Pt2NiZr5 (P-4m2) by SevenNet-0 (machine-learned potential) → volume 18.8 Å³ per atom
SnGa2In2Ag7 (Cmmm), point defect Cd_{Ag} (next to 8 Ag and 4 Sn), substitution level 1/14 by PET-MAD-S 1.6 (machine-learned potential) → substitution energy E_sub -0.01 eV
ZnZr2N (P63/mmc), point defect V_{Zr} (q = 0), 32 atoms per supercell, pure elements as reference by r2SCAN+SOC (remark: doubtful: it includes the strain energy of another functional's geometry) → E_f 3.49 eV
RbAgO2 (C2/c), (100) surface, 16.3 Å film by r2SCAN+D3(BJ) → ionization energy 5.34 eV
ordered Sn0.1Ge0.1Si0.8 (Cm) by hybrid DFT (HSE06) → calculated band gap E_g 0.78 eV
WMn2Si (Fm-3m), (110) surface, 10.1 Å film by WC → calculated band gap E_g 0.00 eV
AgTeSe4 (P2/c), (110) surface plane, d_slab = 7.9 Å by DFT (PBEsol) → γ_surf 0.11 J/m2
FeZr6As2 (P31m), point defect Ge_{As}, substitution level 1/6 by PBEsol+DMFT → maximum PM-phase persistent d-shell moment 0.341 μ_B, maximum instantaneous local moment of a d shell 1.790 μ_B
ScAlN2 (P4/nmm), (110) surface, 10.8 Å film by hybrid DFT (HSE06) → calculated min. direct gap 1.910 eV
SnZrS3Se (Pmn21) by rMS-RPBEl → calculated band gap E_g 0.42 eV
A15 InNb3, point defect Fe_{Nb}, substitution level 1/24 by hybrid DFT (HSE06) → DOS within ~0.4 eV of E_F 0.795 states/eV per atom, spin polarisation of the electronic states near the Fermi level -2.93 %, largest local spin magnetic moment μ_spin 3.303 μ_B
beta-B$_3$Si, substitutional Cu on the B site (site 1 of 4), 1 of 48 replaced by DFT (r2SCAN) → a 8.309 Å, length of lattice vector b 12.61 Å, unit-cell parameter c 6.278 Å, avg. dopant–NN distance (6 neighbors) 2.091 Å, atomic volume change ΔΩ/Ω_0 0.919 %
Zr2Hf (P6/mmm), (10-10) surface plane, d_slab = 12.9 Å by DFT (r2SCAN) → γ_surf 2.12 J/m2
CuV2 (Fmmm) by DFT (PBEsol) → DOS within ~0.4 eV of E_F 0.863 states/eV per atom
ordered Cd0.5Hg0.5Te (Pnma), (001) surface plane, d_slab = 18.0 Å by WC → calculated band gap E_g 0.84 eV
Ga2AlNP2 (I-4m2), (100) surface, 3.6 Å film by DFT (r2SCAN) → ionization energy 5.48 eV
CdRbSbBr2Cl4 (C2) by PET-OMat-S (machine-learned potential) → ΔE_f -1.31 eV per atom
Al3Sc2Ge2 (C2/m), (100) surface plane, d_slab = 14.4 Å by hybrid DFT (HSE06) → calculated band gap E_g 0.00 eV
Mn4MoTi (F-43m), point defect Mn_{Ti} (q = 0), periodic cell with 24 atoms by DFT (LDA) (remark: doubtful) → DOS within ~0.4 eV of E_F 1.384 states/eV per atom, spin polarisation of the electronic states near the Fermi level 7.72 %, total spin moment m_s of the cell 1.053 μ_B, largest local spin magnetic moment μ_spin 3.074 μ_B
Pd4AuAl (C2/m), neutral Au vacancy, 36-atom cell, from the pure elements by DFT (r2SCAN) → E_f 1.50 eV
HgZn4Te5 (Imm2), (100) surface, 6.5 Å film by hybrid DFT (HSE06) → electron affinity χ 3.35 eV
VTaB3 (Cmcm), point defect Vac_{V} (q = 0), 50 atoms per supercell, pure elements as reference by r2SCAN+SOC (remark: doubtful: it includes the strain energy of another functional's geometry) → E_f 3.61 eV
Cd5MgSe4Te2 (P3m1), point defect Cl_{Se} (site 3 of 4), substitution level 1/12 by DFT (r2SCAN) → substitution energy E_sub 0.68 eV
NiPtY (P-62m) by hybrid DFT (HSE06) → DOS within ~0.2 eV of E_F 0.355 states/eV per atom
Rb (I4/mmm), (001) surface plane, d_slab = 5.3 Å by DFT (PBEsol) (remark: doubtful) → DOS within ~0.2 eV of E_F 1.260 states/eV per atom
HgTl2SiTe4 (I-42m), point defect V_{Hg} (q = 0), periodic cell with 32 atoms by hybrid DFT (HSE06) (remark: doubtful: a hybrid seldom loses a moment, so this one has probably kept a false state from its start) → calculated maximum gap around the Fermi energy 0.818 eV, total spin moment m_s of the cell 0.000 μ_B, largest local spin magnetic moment μ_spin 0.000 μ_B
Co3RhRu3 (R3m) by PET-OMat-S (machine-learned potential) → elastic stiffness constant C44 116.4 GPa, isotropic Poisson ratio (VRH) 0.255, longitudinal sound velocity v_l (polycrystalline) 6.074 km/s, transverse wave speed c_T in a polycrystalline solid 3.483 km/s, Debye temperature (elastic) 493.0 K
NiIrScMg (F-43m), (110) surface plane, d_slab = 6.6 Å by DFT (r2SCAN) → mean nearest-neighbor separation 2.611 Å, distance between the top and bottom atomic planes of the slab 4.700 Å, minimum interatomic distance 2.520 Å
ZrHf2ScN4 (P2/m), point defect S_{N} (next to 3 Hf, 1 Sc and 2 Zr), substitution level 1/16 by r2SCAN+D3(BJ)-ATM → substitution energy E_sub 2.55 eV
chalcopyrite InAgS2 (I-42d), point defect Nb_{Ag}, substitution level 1/8 by r2SCANh (remark: doubtful: the moment doesn't fit the electron count, so bands are partly filled on this k-mesh) → calculated maximum gap around the Fermi energy 0.654 eV, calculated occupied-unoccupied gap 0.000 eV, total spin moment m_s of the cell 1.25 μ_B, largest local spin magnetic moment μ_spin 1.080 μ_B; vs measured: undoped InAgS2 (chalcopyrite, I-42d): band gap 1.9 eV (direct, at unspecified low temperature, electroreflectance)
Rh2Mg (Fd-3m), point defect Ir_{Rh}, substitution level 1/16 by r2SCAN+SOC → DOS within ~0.4 eV of E_F 0.909 states/eV per atom
Pd6NbMg (P4/mmm) by HISS → DOS within ~0.4 eV of E_F 0.196 states/eV per atom